{"compound": "PdRh2Ti3 (110)", "space_group": "P4/mmm, tetragonal", "system": "4.1 Å thick", "method": "r2SCAN+SOC", "density of electronic states g(E) within roughly 0.2 eV on either side of the Fermi level [states/eV per atom]": 1.105}
{"compound": "Ag2Al", "space_group": "P21/m", "method": "DFT (PBEsol)", "ΔEf [eV/atom]": -0.11}
{"compound": "Bi3SbSTe5", "space_group": "Cm", "system": "neutral Bi-on-Te antisite (site 2 of 5), 30-atom cell", "method": "HSE06+D3(BJ)", "calculated maximum bandgap in the neighbourhood of the Fermi energy [eV]": 0.627, "calculated gap between the highest occupied and lowest unoccupied levels [eV]": 0.000}
{"compound": "O6Os2Sr (11-20)", "space_group": "P-31m, trigonal", "system": "10.6 Å thick", "method": "DFT (PBEsol)", "remark": "doubtful: the gap is so narrow that the bands may be crossed or inverted", "calculated energy gap [eV]": 0.12}
{"compound": "BiInO4", "space_group": "P2/c, monoclinic", "system": "Cl-for-O substitution (next to 2 Bi and 1 In), 1/16 substitution", "method": "HSE06 hybrid DFT", "calculated maximum bandgap in the neighbourhood of the Fermi energy [eV]": 1.524, "calculated gap between the highest occupied and lowest unoccupied levels [eV]": 0.000}
{"compound": "Ti2Nb2CN3", "space_group": "C2/m", "system": "(010) surface, 4.6 Å film", "method": "r2SCAN meta-GGA", "nearest-neighbor distance averaged over all atoms [Å]": 2.057, "z_max − z_min of the slab's atomic positions [Å]": 3.164, "min. internuclear distance [Å]": 1.979}
{"compound": "TiMoAlN", "space_group": "P63mc", "method": "DFT (PBEsol)", "density of electronic states g(E) within roughly 0.4 eV on either side of the Fermi level [states/eV per atom]": 0.585}
{"compound": "CaMg6La", "space_group": "P-6m2", "method": "HSE06 hybrid DFT", "density of electronic states g(E) within roughly 0.4 eV on either side of the Fermi level [states/eV per atom]": 0.605}
{"compound": "In2SnBi2", "space_group": "C2/m", "method": "MACE-MPA-0 (machine-learned potential)", "remark": "doubtful", "bulk elastic modulus [GPa]": 40}
{"compound": "Mg4Pt2GaGe", "space_group": "P-6m2", "method": "r2SCAN meta-GGA", "volume per atom [A^3/atom]": 17.6}
{"compound": "Al5Sc6Zn (010)", "space_group": "Cmmm, orthorhombic", "system": "21.2 Å thick", "method": "HSE06 hybrid DFT", "calculated energy gap [eV]": 0.00}
{"compound": "CoPt2Cu", "space_group": "R3m", "system": "(11-20) surface, 8.0 Å film", "method": "HSE06 hybrid DFT", "remark": "doubtful: it includes the strain energy of another functional's geometry", "γ_surf [J m-2]": 1.74}